Simulation summary

aqueous cleavage of the Si-H bond of Si(SiH3)(CH3)(OH)-H (a cluster model of silicon with carbon) by OH⁻, 3 further explicit waters, etchant at 1 mol/L, associative path
functional: ωB97M-V/C-PCM//B3LYP-D4
remark: this method missed its lab check
Δ‡G at 25 °C (greatest increase from the reactants or any preceding local minimum): 52.1 kJ mol⁻¹
lg(k/s⁻¹) per bond from Eyring theory at 25 °C and c(etchant) = 1 mol/L: 3.7

the aqueous cleavage of the Si-N bond of Si(OH)3-NHCH3 (a cluster model of SiCN) by water, 3 further explicit waters, in pure water, an alternative to the lowest path found, associative path
functional: LC-ωPBE-D3(BJ)/SMD//B3LYP-D4
remark: this method missed its lab check; ωB97M-V's Si-N barriers are far below those from measured etch rates
Δ‡G at 25 °C (greatest increase from the reactants or any preceding local minimum): 53.7 kJ mol⁻¹

aqueous-phase scission of the silicon–oxygen bond in Si(OH)3-OSi(OH)3 (a molecular model for SiO2) by the HF2⁻ ion, 3 further explicit waters, etchant at 1 mol/L, associative path
functional: DLPNO-CCSD(T)/CBS//B3LYP-D4 plus ωB97M-V/SMD solvation
remark: this method missed its lab check
Δ‡G at 25 °C (greatest increase from the reactants or any preceding local minimum): 51.6 kJ mol⁻¹
lg(k/s⁻¹) per bond from Eyring theory at 25 °C and c(etchant) = 1 mol/L: 3.8

the aqueous cleavage of the Si-N bond of Si(NH2)3-NHCH3 (a cluster model of SiCN) by F⁻, 3 further explicit waters, etchant at 1 mol/L, associative path
functional: LC-ωPBE-D3(BJ)/SMD//B3LYP-D4
remark: this method missed its lab check; ωB97M-V's Si-N barriers are far below those from measured etch rates
Δ‡G at 25 °C (greatest increase from the reactants or any preceding local minimum): 80.3 kJ mol⁻¹
lg(k/s⁻¹) per bond from Eyring theory at 25 °C and c(etchant) = 1 mol/L: -1.3

the aqueous cleavage of the In-O bond of In(OH)2(H2O)-OSn(OH)3 (a cluster model of an oxide of In, Ga, Zn or Sn, such as IGZO or ITO) by acid hydrolysis with H3O⁺, 3 further explicit waters, etchant at 1 mol/L, hydrolysis
functional: ωB97M-V/SMD//B3LYP-D4
remark: this method missed its lab check; the metal has fewer neighbors than in many solids, so may react far more easily than its film; the metal may hold too few waters; ωB97M-V's barriers on metals are below measured ones; forms with a further bridge, which can be much lower, were left out
Δ‡G at 25 °C (greatest increase from the reactants or any preceding local minimum): 51.9 kJ mol⁻¹
lg(k/s⁻¹) per bond from Eyring theory at 25 °C and c(etchant) = 1 mol/L: 3.7

aqueous oxidation of the Si-H bond of SiH(SiH3)2-H (a cluster model of silicon) by H2O2 with NH3, 3 further explicit waters, etchant at 1 mol/L, its parts already together, multistep oxidation
functional: r²SCAN-D4/SMD//B3LYP-D4
remark: this method missed its lab check
Δ‡G at 25 °C (greatest increase from the reactants or any preceding local minimum): 66.1 kJ mol⁻¹
lg(k/s⁻¹) per bond from Eyring theory at 25 °C and c(preassociated etchant) = 1 mol/L: 1.2

the aqueous cleavage of the Si-Si bond of SiH2-SiH2 in the ring SiH2(SiH2)5 (a cluster model of amorphous silicon) by water, 3 further explicit waters, in pure water, an alternative to the lowest path found, direct path with no adduct
functional: LC-ωPBE-D3(BJ)/SMD//B3LYP-D4
remark: this method missed its lab check; rough, as a constrained structure stands in for a saddle
Δ‡G at 25 °C (greatest increase from the reactants or any preceding local minimum): 147.2 kJ mol⁻¹

Si-Cl bond breaking in SiH3-Cl (etch species: OH⁻, solvent: water), 3 further explicit waters, etchant at 1 mol/L, direct path with no adduct
functional: LC-ωPBE-D3(BJ)/SMD//B3LYP-D4
remark: this method missed its lab check; rough, as its top isn't a saddle
Δ‡G at 25 °C (greatest increase from the reactants or any preceding local minimum): 33.5 kJ mol⁻¹
lg(k/s⁻¹) per bond from Eyring theory at 25 °C and c(etchant) = 1 mol/L: 6.9

aqueous-phase hydrolysis of the Si-C linkage by H3O⁺ in the SiF3-CH3 cluster representing a low-κ organosilicate dielectric, 1 further explicit water, etchant at 1 mol/L, an alternative to the lowest path found, direct path with no adduct
functional: PBE0-D3(BJ)/SMD//B3LYP-D4
remark: this method missed its lab check; a structure keeps a stray imaginary mode; with so few waters the separated reactants lie too high, so the etchant seems too reactive
Δ‡G at 25 °C (greatest increase from the reactants or any preceding local minimum): 202.1 kJ mol⁻¹

aqueous cleavage of the Si-O bond of SiF3-OSi(CH3)3 (a cluster model of a silylated oxide or low-k film) by F⁻, 3 further explicit waters, etchant at 1 mol/L, associative path
functional: LC-ωPBE-D3(BJ)/SMD//B3LYP-D4
remark: this method missed its lab check
Δ‡G at 25 °C (greatest increase from the reactants or any preceding local minimum): 43.8 kJ mol⁻¹
lg(k/s⁻¹) per bond from Eyring theory at 25 °C and c(etchant) = 1 mol/L: 5.1

Si-O bond-breaking step for hydridosilsesquioxane (cluster model SiH2(OSiH3)-OSiH3) reacting with OH⁻ in water, 3 further explicit waters, etchant at 1 mol/L, associative path
functional: r²SCAN-D4/SMD//B3LYP-D4
remark: this method missed its lab check
Δ‡G at 25 °C (greatest increase from the reactants or any preceding local minimum): 36.5 kJ mol⁻¹
lg(k/s⁻¹) per bond from Eyring theory at 25 °C and c(etchant) = 1 mol/L: 6.4

neutral aqueous hydrolysis of InCl2(H2O)–SbH2 (a cluster mimicking InSb) at the In–Sb bond, 3 further explicit waters, in pure water, hydrolysis
functional: ωB97M-V/C-PCM//B3LYP-D4
remark: this method missed its lab check; the metal has fewer neighbors than in many solids, so may react far more easily than its film; the metal may hold too few waters; ωB97M-V's barriers on metals are below measured ones
Δ‡G at 25 °C (greatest increase from the reactants or any preceding local minimum): 134.5 kJ mol⁻¹
base-10 logarithm of the per-bond Eyring rate (s⁻¹) in neat water at 25 °C: -10.8

the aqueous cleavage of the Ga-P bond of Ga(OH)2(H2O)-PH2 (a cluster model of GaP) by HF, 6 further explicit waters, etchant at 1 mol/L, an alternative to the lowest path found, a path on which the metal first binds the new group
functional: LC-ωPBE-D3(BJ)/SMD//B3LYP-D4
remark: this method missed its lab check; the metal has fewer neighbors than in many solids, so may react far more easily than its film; the metal may hold too few waters; ωB97M-V's barriers on metals are below measured ones
Δ‡G at 25 °C (greatest increase from the reactants or any preceding local minimum): 58.0 kJ mol⁻¹

aqueous cleavage of the B-O bond of [B(OH)3-OSiH3]⁻ (a cluster model of borosilicate glass) by water (helped by H3PO4), 3 further explicit waters, etchant at 1 mol/L, dissociative path
functional: ωB97M-V/SMD//B3LYP-D4
remark: this method missed its lab check
Δ‡G at 25 °C (greatest increase from the reactants or any preceding local minimum): 41.4 kJ mol⁻¹
lg(k/s⁻¹) per bond from Eyring theory at 25 °C and c(etchant) = 1 mol/L: 5.5

Si–O scission in Si(OH)3-OH by H3PO4(aq), 3 further explicit waters, etchant at 1 mol/L, an alternative to the lowest path found, associative path
functional: LC-ωPBE-D3(BJ)/SMD//B3LYP-D4
remark: this method missed its lab check
Δ‡G at 25 °C (greatest increase from the reactants or any preceding local minimum): 60.0 kJ mol⁻¹

neutral aqueous hydrolysis of GeH2(OH)–SGeH3 (a cluster mimicking GeS2) at the Ge–S bond, 3 further explicit waters, in pure water, an alternative to the lowest path found, direct path with no adduct
functional: ωB97M-V/C-PCM//B3LYP-D4
remark: this method missed its lab check
Δ‡G at 25 °C (greatest increase from the reactants or any preceding local minimum): 107.4 kJ mol⁻¹

F⁻-induced Si–N bond scission in Si(OH)3-NH2 (a cluster representing silicon nitride) in water, 4 further explicit waters, etchant at 1 mol/L, an alternative to the lowest path found, associative path
functional: ωB97M-V/SMD//B3LYP-D4
remark: this method missed its lab check; ωB97M-V's Si-N barriers are far below those from measured etch rates
Δ‡G at 25 °C (greatest increase from the reactants or any preceding local minimum): 46.3 kJ mol⁻¹

rupture of the Si–N linkage upon HF2⁻ attack on Si(NH2)F2–NHSiH3 (a molecular model of silicon nitride) in aqueous media, 3 further explicit waters, etchant at 1 mol/L, associative path
functional: PBE0-D3(BJ)/SMD//B3LYP-D4
remark: this method missed its lab check; ωB97M-V's Si-N barriers are far below those from measured etch rates
Δ‡G at 25 °C (greatest increase from the reactants or any preceding local minimum): 37.2 kJ mol⁻¹
lg(k/s⁻¹) per bond from Eyring theory at 25 °C and c(etchant) = 1 mol/L: 6.3

HF-mediated Ge–Si bond scission in the SiGe model cluster Ge(OH)3-SiH3 in water, 3 further explicit waters, etchant at 1 mol/L, an alternative to the lowest path found, associative path
functional: ωB97M-V/C-PCM//B3LYP-D4
remark: this method missed its lab check; ωB97M-V's barriers for Ge and SiGe are far above those from measured etch rates
Δ‡G at 25 °C (greatest increase from the reactants or any preceding local minimum): 179.8 kJ mol⁻¹

oxidative reaction of CH3C(O)OOH with the Ge–Ge linkage of Ge(GeH3)F2–GeH3 (a molecular model of germanium) in aqueous medium, 3 further explicit waters, etchant at 1 mol/L, multistep oxidation
functional: PBE0-D3(BJ)/SMD//B3LYP-D4
remark: this method missed its lab check; ωB97M-V's barriers for Ge and SiGe are far above those from measured etch rates
Δ‡G at 25 °C (greatest increase from the reactants or any preceding local minimum): 96.1 kJ mol⁻¹
lg(k/s⁻¹) per bond from Eyring theory at 25 °C and c(etchant) = 1 mol/L: -4.0

combined attack of HF(aq) and H3O⁺(aq) that cleaves the Si–N bond in silicon nitride modeled as the cluster Si(NHSiH3)2F-NHSiH3, 3 further explicit waters, etchant at 1 mol/L, its parts already together, associative path
functional: ωB97M-V/SMD//B3LYP-D4
remark: this method missed its lab check; ωB97M-V's Si-N barriers are far below those from measured etch rates
Δ‡G at 25 °C (greatest increase from the reactants or any preceding local minimum): 36.3 kJ mol⁻¹
lg(k/s⁻¹) per bond from Eyring theory at 25 °C and c(preassociated etchant) = 1 mol/L: 6.4

aqueous cleavage of the Si-O bond of Si(CH3)3-OSiH3 (a cluster model of a low-k organosilicate) by water (helped by F⁻), 3 further explicit waters, etchant at 1 mol/L, direct path with no adduct
functional: ωB97M-V/C-PCM//B3LYP-D4
remark: this method missed its lab check
Δ‡G at 25 °C (greatest increase from the reactants or any preceding local minimum): 112.7 kJ mol⁻¹
lg(k/s⁻¹) per bond from Eyring theory at 25 °C and c(etchant) = 1 mol/L: -7.0

rupture of the Si–N linkage upon OH⁻ attack on Si(NH2)F2–N(SiH3)2 (a molecular model of silicon nitride) in aqueous media, 3 further explicit waters, etchant at 1 mol/L, associative path
functional: ωB97M-V/C-PCM//B3LYP-D4
remark: this method missed its lab check; ωB97M-V's Si-N barriers are far below those from measured etch rates
Δ‡G at 25 °C (greatest increase from the reactants or any preceding local minimum): 67.4 kJ mol⁻¹
lg(k/s⁻¹) per bond from Eyring theory at 25 °C and c(etchant) = 1 mol/L: 1.0

wet-etch step in which HF and H3O⁺ in water jointly break the Si-N bond of the SiCN cluster model Si(NH2)3-NHSi(CH3)3, 3 further explicit waters, etchant at 1 mol/L, its parts already together, a second alternative to the lowest path found, associative path
functional: ωB97M-V/C-PCM//B3LYP-D4
remark: this method missed its lab check; ωB97M-V's Si-N barriers are far below those from measured etch rates
Δ‡G at 25 °C (greatest increase from the reactants or any preceding local minimum): 51.5 kJ mol⁻¹

aqueous Ge-O scission with HF as the etching species (Ge(OH)2F-OSiH3 cluster for SiGe oxide), 3 further explicit waters, etchant at 1 mol/L, associative path
functional: PBE0-D3(BJ)/SMD//B3LYP-D4
remark: this method missed its lab check
Δ‡G at 25 °C (greatest increase from the reactants or any preceding local minimum): 38.5 kJ mol⁻¹
lg(k/s⁻¹) per bond from Eyring theory at 25 °C and c(etchant) = 1 mol/L: 6.0

HF2⁻-induced Ge–Ge cleavage of Ge(GeH3)2F-GeH3 in water (cluster model for Ge), 3 further explicit waters, etchant at 1 mol/L, an alternative to the lowest path found, direct path with no adduct
functional: PBE0-D3(BJ)/SMD//B3LYP-D4
remark: this method missed its lab check; ωB97M-V's barriers for Ge and SiGe are far above those from measured etch rates
Δ‡G at 25 °C (greatest increase from the reactants or any preceding local minimum): 145.3 kJ mol⁻¹

silicon nitride Si-N scission by OH⁻ with N(CH3)4⁺ (aqueous, cluster model Si(OH)3-N(SiH3)2), 3 further explicit waters, etchant at 1 mol/L, its parts already together, associative path
functional: ωB97M-V/SMD//B3LYP-D4
remark: this method missed its lab check; ωB97M-V's Si-N barriers are far below those from measured etch rates
Δ‡G at 25 °C (greatest increase from the reactants or any preceding local minimum): 61.7 kJ mol⁻¹
lg(k/s⁻¹) per bond from Eyring theory at 25 °C and c(preassociated etchant) = 1 mol/L: 2.0

aqueous-phase silicon–oxygen bond scission by HF2⁻ in silicon oxynitride modeled as the SiF3-OSi(NH2)3 cluster, 3 further explicit waters, etchant at 1 mol/L, a second alternative to the lowest path found, associative path
functional: ωB97M-V/SMD//B3LYP-D4
remark: this method missed its lab check; rough, as a constrained structure stands in for a saddle
Δ‡G at 25 °C (greatest increase from the reactants or any preceding local minimum): 64.3 kJ mol⁻¹

P–O bond cleavage in PO(OH)2-OSi(OH)3 (a cluster model of phosphosilicate glass) by H3PO4 in aqueous solution, 3 further explicit waters, etchant at 1 mol/L, direct path with no adduct
functional: r²SCAN-D4/SMD//B3LYP-D4
remark: this method missed its lab check
Δ‡G at 25 °C (greatest increase from the reactants or any preceding local minimum): 146.4 kJ mol⁻¹
lg(k/s⁻¹) per bond from Eyring theory at 25 °C and c(etchant) = 1 mol/L: -12.9

the aqueous cleavage of the Ge-Ge bond of Ge(GeH3)(OH)2-GeH3 (a cluster model of germanium) by HF2⁻, 3 further explicit waters, etchant at 1 mol/L, an alternative to the lowest path found, direct path with no adduct
functional: LC-ωPBE-D3(BJ)/SMD//B3LYP-D4
remark: this method missed its lab check; ωB97M-V's barriers for Ge and SiGe are far above those from measured etch rates
Δ‡G at 25 °C (greatest increase from the reactants or any preceding local minimum): 158.7 kJ mol⁻¹

aqueous-phase hydrolysis of the Si-O linkage by H3O⁺ in the Si(OSiH3)(OH)2-OSiH3 cluster representing SiO2, 3 further explicit waters, etchant at 1 mol/L, a second alternative to the lowest path found, associative path
functional: PBE0-D3(BJ)/SMD//B3LYP-D4
remark: this method missed its lab check; probably too high, as the hydronium must stay beside the bond
Δ‡G at 25 °C (greatest increase from the reactants or any preceding local minimum): 96.4 kJ mol⁻¹

the aqueous cleavage of the Si-O bond of Si(OH)-O at a bridgehead of the cage Si(OSiH2O)3SiH (a cluster model of SiO2) by acid hydrolysis with H3O⁺, 3 further explicit waters, etchant at 1 mol/L, associative path
functional: ωB97M-V/C-PCM//B3LYP-D4
remark: this method missed its lab check; probably too high, as the hydronium must stay beside the bond
Δ‡G at 25 °C (greatest increase from the reactants or any preceding local minimum): 95.7 kJ mol⁻¹
lg(k/s⁻¹) per bond from Eyring theory at 25 °C and c(etchant) = 1 mol/L: -4.0